Calculated properties

We ran ωB97M-V//r²SCAN+rVV10 with a CCSD(T) cluster correction on the reaction O-H* + SiMe3(NMe2) → O-SiMe3* + HNMe2 (first ligand exchange) on OH-covered a-SiO₂ with 4.1 OH nm⁻² (in-plane supercell area 1.45 nm²) (remark: r2SCAN+rVV10 missed its lab check on barriers; a barrierless path may exist; a higher saddle may lie on the way; one patch of a glass that a learned potential made; the saddle covers only a later part of the step; the saddle covers only part of the step) and found that its reverse activation energy from the adsorbed products is 0.88 eV.

We ran BEEF-vdW on rev-vdW-DF2 geometries on an ordered monolayer of the thiol C7H8S (R-SH → RS* + H*, R = benzyl, H* on a surface anion) on bare anatase TiO2(101) (remark: this kind of calculation missed its lab check; at one density or more, protons moved, so the layer isn't quite the equation's product) and found that its packing density with the lowest energy per molecule among 2.58, 3.45 and 5.17 is 2.58 molecules/nm².

When the reaction HI* → H* + I* on Ir(111) precovered with 3.1 acac per nm² (1.61 nm² cell, acac: acetylacetonate) is calculated with rev-vdW-DF2 (remark: this method missed its lab check on clean surfaces' barriers; the layer has a lower arrangement that the search missed; the barrier may be far too high, as the path may not begin at the reactant's lowest pose; the layer rearranges into a higher form than its reference, and a lower one may exist; the search may have missed a lower arrangement of the layer; the saddle is mainly another motion than the bond's breaking), the activation barrier relative to the adsorbed reactant is 0.58 eV and the transition-state level on the energy profile, with the gas-phase reactant as zero is 0.34 eV.

We ran HSE06 on a pair made of a silicon substitutional on hafnium and an oxygen vacancy in hafnia (space group Pca2₁) (charge -3, spin 1/2, on the O site with 3 Hf at a mean 2.10 Å, about C1 symmetry, nucleus: Si with 2 O at 1.76 to 1.79 Å and 2 Hf at 2.59 to 2.83 Å, part of the defect and with the most spin) (remark: the electron may be partly the host's own) and found that its N↑ − N↓ in the atom's Voronoi cell is 0.268 electrons, its s-projected spin magnetization within the atom's PAW sphere is 0.024 electrons, its l = 1 component of the spin population in the atom's PAW sphere is 0.072 electrons and its integrated d spin density inside the atomic PAW sphere is 0.011 electrons.

We ran LAK on r²SCAN geometries on an O atom (bonded to 2 In and 1 Ga; to 2 In and 2 Ga without the defect; 3.47 Å from the defect) at interstitial H (charge +1; as a hydroxyl; nearest metals Ga at 2.4 Å, Ga at 2.5 Å, In at 2.6 Å, Ga at 2.9 Å and In at 3.3 Å) in amorphous oxide of In and Ga in the atomic ratio 1:2 (remark: such values missed their lab check; a learned potential made the glass; includes a lasting rearrangement of the glass) and found that its ¹⁷O quadrupolar coupling constant C_Q is 4.55 MHz.

When the reaction As-As + HCl → As-Cl + H-As of one molecule with one As-As bond in amorphous As2Se3 (at one 2.48 Å bond picked as typical, with the attacked As bonded to 2 Se and 1 As, and the leaving As to 2 Se and 1 As at angles of 97° and 102° to the bond) is calculated with r²SCAN on r²SCAN+rVV10 geometries (remark: barely checked against measurements; a learned potential made the glass; probably about 0.2 eV too low, to judge by coupled cluster on molecules; the attacked bond doesn't fully break), the transition state energy ETS (referenced to the free gas and pristine glass) is 1.44 eV and the ETS − E(lowest state of the molecule beside the bond) is 1.36 eV.

We ran RPBE//rev-vdW-DF2 on HCOOH(ads) → COOH(ads) + H(ads) on Mo(321) at a Cl precoverage of 7.2 nm⁻² (slab cell with a surface area of 1.11 nm²) (remark: the layer rearranges into a higher form than its reference, and a lower one may exist; the barrier may be too high, as the path starts above the reactants' lowest state; the reactant is unbound in this method, so this means little) and found that its activation barrier relative to the adsorbed reactant is 0.32 eV.

We ran harmonic transition-state theory on optB88-vdW//rev-vdW-DF2 on SiClI₃* → SiI₃* + Cl* on the Si-terminated (10-11) surface of hexagonal MoSi₂ (remark: the same calculation in rev-vdW-DF2 missed its lab check on barriers; the surface itself rearranges; an adsorbate has partly split) and found that its log10 of the site-normalized backward rate constant in s⁻¹ at unit coverages, 300 °C is -5.2.

When an F atom (bonded to 2 In of the surface; F-surface In 2.21 to 2.30 Å) of reacted NF3 (split into NO (with O from the slab, on O) and 3 × F (on In)) on adsorbate-free In₂O₃(111) in the bixbyite structure (adsorbed at an areal density of 0.56/nm²) is calculated with r²SCAN on r²SCAN+rVV10 geometries (remark: other products may be lower), the F Bader charge (ground state) is -0.78 e, the Bader charge of F with the core hole (hole charge included) is -0.04 e and the Bader electrons gained by the adsorbate upon core-hole creation (overestimates the charge transfer) is 0.23.

We ran r²SCAN on a Ga atom (bonded to 4 O; 3.92 Å from the defect) at an O vacancy (charge 0; the missing O was bonded to 2 Ga and 1 Zn; nearest metals Ga at 1.5 Å, Ga at 1.6 Å, Zn at 2.4 Å, Zn at 3.1 Å and Ga at 3.2 Å) in amorphous Ga-Zn oxide (Ga:Zn = 2:1) (remark: such values missed their lab check; a learned potential made the glass) and found that its C_Q(⁷¹Ga) is -14.2 MHz and its quadrupolar asymmetry parameter ηQ is 0.38.

When the breaking of the silicon-silicon bond in SiH(SiH₃)₂-SiH₃ (a molecular model of silicon) by the HF₂⁻ ion in water (1 extra explicit H2O, 1 M etchant, associative mechanism) is calculated with ωB97M-V/SMD//B3LYP-D4 (remark: this method missed its lab check; no saddle was found, so a constrained structure stands in for it; with so few waters the separated reactants lie too high, so the etchant seems too reactive), the Gibbs energy change from the separated reactants to transition state 2 (Si–Si bond scission) at 25 °C is 115.5 kJ mol⁻¹.

When a bismuth substitutional on zinc in ordered Mg₀.₂₅Zn₀.₇₅Se (space group P-43m) (ordered phase of the alloy) is calculated with r²SCAN with HSE06 band edges (remark: a further charge may be stable), the highest stable charge state is 1 e and the lower end of the stable charge-state range is 0.00 e.